Simulation summary

The reaction Si-N + H2S → Si-SH + H-N of one molecule with one Si-N bond in amorphous Si44N62H26 (a model of SiN:H at 20 at.% H concentration) (representative scissile bond of 1.75 Å, attacked Si center 4-fold coordinated by N, departing N 3-fold by Si, angled 112° and 124° from that bond) was studied in PBE0-D3(BJ) on r2SCAN+rVV10 geometries (remark: the same calculation in r2SCAN+rVV10 missed its lab check on reaction energies; the glass is a bond-switching model; other bonds change too; the attacked bond doesn't fully break), where its reaction energy relative to the gas-phase molecule and the pristine glass (negative = exothermic) equals 4.88 eV.
Within rev-vdW-DF2, SiI3CH2CHCH2 on Ni-terminated δ-Ni2Si(100), indexed with b < a < c (remark: some starts fell apart, so it may be short-lived) is found to have a nearest surface Ni distance from adsorbate C of 2.06 Å, a nearest surface Ni distance from adsorbate I of 2.52 Å, a longest carbon-carbon bond length in the adsorbate of 1.51 Å, an intra-adsorbate C–Si bond length of 1.89 Å and a length of the longest Si-I bond within the adsorbed species of 2.54 Å.
A substitutional Pt impurity at the Si site (PtSi) in 4H-silicon carbide (h configuration on the Si sublattice, M(q = 0) = 2 μ_B, M(q = -1) = 3 μ_B) was studied in DD-r2SCAN (remark: the spin is unsure; such values missed their lab check), where its FWHM at 0 K of the luminescence from electron capture by a centre of charge 0 equals 0.37 eV and its luminescence band width at 0 K for capture of a hole by the defect with charge -1 equals 0.34 eV.
the surface reaction CH3CH(CH3)NC(CH3)NC(CH3)2O_ads → CH3CH(CH3)NC(CH3)N_ads + CH3C(CH3)O_ads over Cu(111) was studied in optB88-vdW//rev-vdW-DF2 (remark: not checked against measurements), where its reaction energy relative to isolated adsorbed species, without coadsorbate interactions equals 0.31 eV.
Within rev-vdW-DF2, the dissociation step *CHC → *CH + *C on the (111) facet of Ir (remark: this method missed its lab check) is found to have an energy barrier for the surface reaction from the adsorbed initial state of 0.72 eV.
Within ωB97M-V//ωB97X-D3(BJ), gaseous LaCl2(OMe) (name: dichloro(methoxo)lanthanum) is found to have a proportion of La 6s character in the extra electron's orbital in the optimised anion structure of 46 %, a proportion of La 5d character in the extra electron's orbital in the optimised anion structure of 33 %, a proportion of the additional electron's orbital in the relaxed negative ion not described by the free atoms' occupied shells of 19 % and a √⟨r²⟩ of the excess-electron orbital at the anion's equilibrium structure of 2.6 Å.
the gas-phase dissociation AsHCl2 → AsHCl + Cl was studied in r2SCAN-D4//ωB97X-D3(BJ) (remark: not checked against measurements), where its bond cleavage energy at 0 K equals 3.16 eV.
A substitutional Cd impurity at the Ga site (CdGa) in zinc-blende gallium arsenide (F-43m) (q = -1) was studied in r²SCAN, where its Cd displacement from the ideal lattice site equals 0.00 Å.
Within HSE06 on r2SCAN geometries, a Zn atom (neighbours O at 1.97, 1.97, 1.98, 2.17 and 2.27 Å; nearest metal Zn at 2.99 Å; 2.39 Å from the defect) at interstitial H (charge 0; as H on metal; nearest metals Zn at 1.7 Å, Zn at 2.4 Å, In at 2.8 Å, In at 3.1 Å and Zn at 3.2 Å) in amorphous In-Zn oxide (In:Zn = 2:1) (remark: a learned potential made the glass; the structure isn't a minimum in HSE06; this form is never the stable one in HSE06) is found to have a l = 0 component of the spin population in the atom's PAW augmentation sphere of -0.003 electrons, a p-projected spin density integrated over the atomic PAW sphere of -0.003 electrons and a l = 2 spin population in the atom's PAW augmentation sphere of 0.003 electrons.
the gas-phase reaction e + RuF(CO)2 → Ru(CO)2 + F⁺ + 2e was studied in PBE0-D3(BJ)//ωB97X-D3(BJ) (remark: not checked against measurements), where its thermochemical threshold at 0 K equals 22.21 eV.
Within ωB97M-V//ωB97X-D3(BJ), gaseous CoCp(C2H4) (name: (cyclopentadienyl)(ethylene)cobalt) (remark: not checked against measurements; spin-contaminated) is found to have an EA_v of 0.08 eV.
Within harmonic transition-state theory on r2SCAN+rVV10//rev-vdW-DF2, the elementary step CHCCCH* → 2CHC* on silicon-terminated IrSi(011) (indexed with b < a < c) (remark: the same calculation in rev-vdW-DF2 missed its lab check on barriers; the barrier may be too low, as DFT didn't follow the whole path) is found to have a log10(k1/s⁻¹), forward step, T = 200 °C of -5.2, a log10(k1/s⁻¹), forward step, T = 300 °C of -1.8, a log10(k1/s⁻¹), forward step, T = 400 °C of 0.5, a log10 of the reverse rate constant in s⁻¹ at 300 °C, per site at unit coverages of 1.1 and a log10 of the reactive uptake coefficient per gas-surface collision at T = 300 °C of 0.0.
Within RPBE//PBE0-D3(BJ), the gas-phase reaction CH3CHCO → CH3CH + CO (remark: not checked against measurements) is found to have an enthalpy of reaction at 298 K of 311.2 kJ mol⁻¹.
Hf0.5Zr0.5O2:La,Y (P21/c monoclinic), La on 3.12% and Y on 3.12% of cation sites, compensating vacancies on 1.56% of O sites (zero external stress, random alloy modelled by one Hf15Zr15LaYO63 SQS) was studied in HSE06 on r2SCAN+rVV10 geometries (remark: not checked against measurements), where its calculated energy band gap (counting any defect levels) equals 5.05 eV.
The reaction Si(nBu)(OH)3 → C4H11O3Si* + H* (by O-H scission, opening one of the surface's Si-N bonds; Si(nBu)(OH)3 = butyltrihydroxysilane) on amorphous Si3N4 with 4.3×10¹⁴ cm⁻² NH2 and 4.3×10¹⁴ cm⁻² NH (1.16 nm² slab cell, gas phase at 10 Pa) was studied in transition-state theory on r2SCAN+rVV10 (remark: this method missed its lab check on sticking probabilities; crowded by its periodic images; its edge-sharing tetrahedra may be unusually reactive; one patch of a glass that a learned potential made; the product can fall back, so it assumes a further step that takes 1 s; the slab has a lower form), where its log10 of net reaction events per site per second at 150 °C, disregarding competing reactions equals -0.3, its log10 of net reaction events per site per second at 250 °C, disregarding competing reactions equals -0.6, its log10 of net reaction events per site per second at 350 °C, disregarding competing reactions equals -1.4 and its log10 of net reaction events per site per second at 450 °C, disregarding competing reactions equals -3.3.
the gas-phase dissociative ionization e⁻ + GaMe(OtBu) → Ga(OtBu) + CH3⁺ + 2 e⁻ was studied in ωB97M-V//ωB97X-D3(BJ) (remark: not checked against measurements), where its thermochemical threshold at 0 K equals 10.60 eV.
the gas-phase abstraction TiCpCl3 + SiH3 → TiCpCl2 + SiH3Cl was studied in ωB97X-D3(BJ), where its length of the reacting Ti–Cl bond in the first reactant equals 2.21 Å, its first-reactant Mayer bond order for the Ti–Cl bond that undergoes reaction equals 1.14 and its Ti Hirshfeld charge (first reactant) equals 0.35 e.
Within rev-vdW-DF2//r2SCAN+rVV10, Ti(OiPr)4 adsorbed on bare monoclinic HfO2(-111) (0.57 intact molecules per nm²) (remark: not checked against measurements) is found to have an energy of adsorption, negative when adsorption is favorable of -3.22 eV.
The reaction O(g) → O(surface) on O-modified H:Si0.5Ge0.5(100)-(2×1) (3.3 O adsorbed per nm², initially one H per dimer atom) (in-plane supercell area: 1.23 nm2) was studied in r2SCAN+rVV10 (remark: this method missed its lab check on metals; a rebuilt layer, which a real surface needn't reach; one random arrangement of the alloy), where its average reaction energy from zero to this coverage equals -6.69 eV.
Within RPBE//rev-vdW-DF2, CH3O adsorbed on Al/Sc-terminated Al3Sc(111) (periodic surface cell of 1.16 square nanometres) (remark: not checked against measurements) is found to have a mean energy of formation per adspecies at a surface density of 0.9 nm⁻², relative to CH4(g), H2O(g) and H2(g) of 0.22 eV, a mean energy of formation per adspecies at a surface density of 3.4 nm⁻², relative to CH4(g), H2O(g) and H2(g) of 0.31 eV, a mean energy of formation per adspecies at a surface density of 5.2 nm⁻², relative to CH4(g), H2O(g) and H2(g) of 0.39 eV, a mean energy of formation per adspecies at a surface density of 6.9 nm⁻², relative to CH4(g), H2O(g) and H2(g) of 0.51 eV, a mean energy of formation per adspecies at a surface density of 8.6 nm⁻², relative to CH4(g), H2O(g) and H2(g) of 0.68 eV and a mean energy of formation per adspecies at a surface density of 10.3 nm⁻², relative to CH4(g), H2O(g) and H2(g) of 0.90 eV.
The etch step (*Ge)2(*GeCl)GeCl + HCl(g) → (*Ge)(*GeCl)GeCl2 + *GeH (HCl breaking the Ge-Ge back bond) on Ge(100) 2×1 with both atoms of every dimer bearing one Cl (in-plane supercell area: 1.28 nm2) was studied in r2SCAN+rVV10, where its difference in zero-point energy between the transition state and the adsorbed state (TS minus adsorbed) equals -0.06 eV, its zero-point correction to the apparent activation barrier, measured from the separated reactants equals -0.04 eV, its ZPE correction to E_ads before reaction equals 0.02 eV and its zero-point correction to ΔEr, infinitely separated reactants to product equals 0.05 eV.
A surface Ru atom (bonded to 6 Al and 4 Ru, and to W of the adsorbate; 0.1 Å above the adsorbate-free surface's top heavy atom) beside reacted WF6 (split into F4W (on Al and Ru) and 2 × F (on Al and Ru)) on bare RuAl(110) (coverage 1.00 per nm²) was studied in r2SCAN+rVV10 (remark: other products may be lower), where its length of the shortest ruthenium–aluminum bond equals 2.55 Å, its Ru-Al bond length (max) equals 2.68 Å, its min. Ru-Ru bond distance equals 2.97 Å, its upper end of the Ru–Ru bond-length range equals 3.02 Å and its Ru–W bond length to the adsorbate equals 2.28 Å.
Within r2SCAN+rVV10, the reaction Mo(CO)6 → Mo(CO)5* + CO* at a full inhibitor layer of hexafluoroacetylacetone (enol) (bound by Hhfac → C5HO2F6* + ½ H2; 2.0 per nm²) on clean (110) facet of W (1.48 nm² periodic slab model) (remark: not checked against measurements; the inhibitors move aside, over an unknown barrier; the top may be a constrained point on the way into the layer) is found to have a saddle-point energy relative to the isolated reactants of -0.29 eV and a shift of the transition-state energy by the inhibitor, inhibited less uninhibited surface, each at its best site of 5.31 eV.
Within HSE06 on r2SCAN geometries, a Ga atom (neighbours O at 1.84, 1.86 and 1.86 Å; nearest metal Ga at 2.85 Å; 1.84 Å from the defect) with the most spin in its sphere at an O vacancy holding one H (charge 0; as H on metal; the missing O was bonded to 3 Ga; nearest metals Ga at 1.8 Å, Ga at 1.8 Å, Ga at 2.0 Å, Ga at 3.5 Å and Zn at 3.5 Å) in amorphous In-Ga-Zn oxide (In:Ga:Zn = 1:3:2) (remark: not checked against measurements; a learned potential made the glass; it may ionize in a larger cell; this method's Ga and In couplings were 30 to 70% too small in two measured radicals; the isotropic part lacks core polarization; this form is never the stable one in HSE06) is found to have a Ga-69 isotropic HFCC of 1537 MHz, a smallest-magnitude principal value of the ⁶⁹Ga hyperfine tensor of 1480 MHz, a principal value of A(⁶⁹Ga) with the second-largest magnitude of 1482 MHz and a ⁶⁹Ga hyperfine coupling Azz (largest-magnitude principal value) of 1650 MHz.